Calculated properties

Q: What does GGA-PBE give for a 2D sheet of CdSe2Sn (cell parameters taken from SnGeSe2)?
A: The electron affinity is 4.12 eV.

Task: estimate the AM05 result for CoSiV (No. 216) (+1% [001] uniaxial strain).
Answer: energy relative to the unstrained cell 1.075 meV/atom and uniaxial stress, positive in tension 2.679 GPa

Q: What does revPBE give for Hg2SSe (P3m1)?
A: The volume is 29.8 Å³/atom.

Q: What does SevenNet-l3i5 (machine-learned potential) give for Cr3Si-type SiTa3?
A: The shear modulus (Hill average) is 92.88 GPa, the Young's modulus (Hill average) is 242.3 GPa, the elastic constant C11 is 376.2 GPa, the elastic constant C12 is 122.0 GPa, the elastic constant C44 is 75.15 GPa and the Poisson's ratio (Hill average) is 0.305.

Task: estimate the vdW-DF result for GeHgN2 (No. 187) (cell parameters taken from HgSiN2) (remark: doubtful).
Answer: density of states at the Fermi level 0.418 states/eV per atom

Task: estimate the GGA-PBE result for a 2D sheet of PtSSe3Zr (remark: doubtful).
Answer: electron affinity 4.82 eV

Q: What does GGA-PBEsol give for Mn3SiW2 (No. 194) (-3.6% strain along the [0001] axis, no transverse cell relaxation)?
A: The magnetic moment is 0.60 μB/atom.

Q: What does GGA-PBEsol give for GaAlN2 (Pm) (-1.5% biaxial strain in the (100) plane)?
A: The lattice constant a is 5.103 Å, the lattice constant b is 2.881 Å, the lattice constant c is 7.061 Å, the density is 5.985 g/cm³, the mean distance to the nearest neighbour is 2.030 Å and the shortest distance from Ga to its first shell of neighbours is 2.054 Å.